Simulation summary

formula & symmetry & case & functional & remark & substitutional energy [eV] \\
\hline
tin platinum selenide SnPt$_2$Se$_6$ & C2/m, No. 12 & chlorine atom occupying a selenium lattice site (next to 3 Pt), substituted fraction x = 1/18 & PET-OMAD-S (machine-learned potential) & doubtful: it includes the strain energy of another functional's geometry & 0.40 \\
indium aluminum nitride InAlN$_2$ & P3m1, No. 156 & oxygen atom occupying a nitrogen lattice site (next to 3 Al and 1 In), substituted fraction x = 1/18 & WC & doubtful: it includes the strain energy of another functional's geometry & -1.52 \\
intermetallic NbMoCo$_4$ & F$\bar{4}$3m, No. 216 & tantalum atom occupying a niobium lattice site, substituted fraction x = 1/4 & PBEsol & - & -0.20 \\
CuO & P42/mmc & Cl substituting for O, 1 in 16 & SevenNet-0 (machine-learned potential) & - & 1.33 \\
epsilon-HfH$_2$ & - & tin atom occupying a hafnium lattice site, substituted fraction x = 1/16 & r2SCAN+rVV10 & doubtful: it includes the strain energy of another functional's geometry & 4.49 \\
magnesium zinc oxide Mg$_2$Zn$_5$O$_7$ & R3m, No. 160 & silver atom occupying a zinc lattice site (site 5 of 5), substituted fraction x = 1/15 & PBE & - & 3.76 \\
NbHfCN & R3m, No. 160 & bismuth atom occupying a niobium lattice site, substituted fraction x = 1/7 & PBE & - & 6.20 \\
NbWSSe3 & P3m1 & V substituting for W, 1 in 4 & vdW-DF-C09 & doubtful: it includes the strain energy of another functional's geometry & -0.45 \\
GeSi5 & Cm & P substituting for Si (site 1 of 10), 1 in 30 & PET-MAD-S 1.6 (machine-learned potential) & - & -0.18 \\
Sn$_2$S$_3$Te & P3m1, No. 156 & bismuth atom occupying a tellurium lattice site, substituted fraction x = 1/4 & MACE-MPA-0 (machine-learned potential) & doubtful: it includes the strain energy of another functional's geometry & 0.45 \\
intermetallic CoAl$_3$ & P4/mmm, No. 123 & manganese atom occupying a cobalt lattice site, substituted fraction x = 1/8 & MACE-MPA-0 (machine-learned potential) & - & 0.77 \\
Mg4ZnO5 & R-3m & Ga substituting for Zn, 1 in 4 & PBEsol & - & 1.39 \\
Nb & Im-3m & Sc substituting for Nb, 1 in 32 & PET-OMat-S (machine-learned potential) & - & 0.66 \\
HfMoAs2 & Imm2 & Se substituting for As (next to 2 Hf and 4 Mo), 1 in 18 & MACE-MPA-0 (machine-learned potential) & - & 0.24 \\
GaIn$_3$Te$_2$Se$_2$ & P3m1, No. 156 & chlorine atom occupying a selenium lattice site (next to 3 Ga), substituted fraction x = 1/8 & PBE+D4 & doubtful: it includes the strain energy of another functional's geometry & 0.17 \\
NaCl-type CdS & - & aluminum atom occupying a cadmium lattice site, substituted fraction x = 1/16 & PET-OMat-S (machine-learned potential) & - & -0.89 \\
lithium zirconium iridium boride Li$_3$Zr$_2$Ir$_3$B & R3m, No. 160 & carbon atom occupying a boron lattice site, substituted fraction x = 1/4 & PET-MAD-S 1.6 (machine-learned potential) & - & 1.00 \\
WSSe & P$\bar{6}$m2, No. 187 & vanadium atom occupying a tungsten lattice site (next to 6 Se), substituted fraction x = 1/12 & PET-OMat-S+D3(BJ) (machine-learned potential) & - & -0.54 \\
GeSb2Se2Te2 & R3m & Sn substituting for Sb (site 2 of 2), 1 in 8 & rev-vdW-DF2 & - & -0.46 \\
MnAgPO$_4$ & P$\bar{1}$, No. 2 & tin atom occupying a phosphorus lattice site (site 1 of 2), substituted fraction x = 1/4 & PBE & - & 3.54 \\
tin platinum selenide SnPtSe$_4$ & P$\bar{3}$m1, No. 164 & bismuth atom occupying a selenium lattice site (next to 3 Sn), substituted fraction x = 1/16 & MACE-MPA-0 (machine-learned potential) & doubtful: it includes the strain energy of another functional's geometry & 1.21 \\
GaAl5N6 & Cm & O substituting for N (site 2 of 6), 1 in 18 & SevenNet-l3i5 (machine-learned potential) & - & -1.41 \\
Ga$_3$PAs$_2$ & P3m1, No. 156 & beryllium atom occupying a gallium lattice site (next to 3 As and 1 P), substituted fraction x = 1/12 & PET-OMat-S (machine-learned potential) & - & 0.37 \\
TiSiC$_2$ & P3m1, No. 156 & nitrogen atom occupying a carbon lattice site (next to 1 Si and 3 Ti), (0001) biaxial strain ε$_∥$ = -1.5% (ordered-cell indexing), 1 of 16 sublattice sites & LDA & doubtful: it includes the strain energy of another functional's geometry & -3.27 \\
Cd4ZnTe5 & Cm & Br substituting for Te (site 5 of 5), 1 in 15 & PBE & doubtful: it includes the strain energy of another functional's geometry & 0.30 \\
Al3GaO6 & Cm & N substituting for O (site 3 of 6), 1 in 24 & SevenNet-0 (machine-learned potential) & - & 5.18 \\
CSi$_7$ & P$\bar{4}$m2, No. 115 & nitrogen atom occupying a carbon lattice site, substituted fraction x = 1/4 & LAK & doubtful: it includes the strain energy of another functional's geometry & -0.10 \\
GeSi$_3$ & Pmma, No. 51 & phosphorus atom occupying a silicon lattice site (site 3 of 3), substituted fraction x = 1/24 & r2SCAN & doubtful & 0.33 \\
Sn$_3$SSe$_5$ & P3m1, No. 156 & chlorine atom occupying a sulfur lattice site, substituted fraction x = 1/4 & PBE+D3(BJ) & doubtful & -0.48 \\
Mo$_5$B$_2$Si & Fmmm, No. 69 & zinc atom occupying a silicon lattice site, substituted fraction x = 1/4 & LDA & doubtful: it includes the strain energy of another functional's geometry & 1.39 \\
Al6AsP2Sb3 & Cm & Si substituting for As, 1 in 4 & PBE+D3(BJ) & doubtful: it includes the strain energy of another functional's geometry & 1.28 \\
CaPbS2 & R-3m & Bi substituting for Ca, 1 in 7 & MACE-MPA-0 (machine-learned potential) & - & 4.09 \\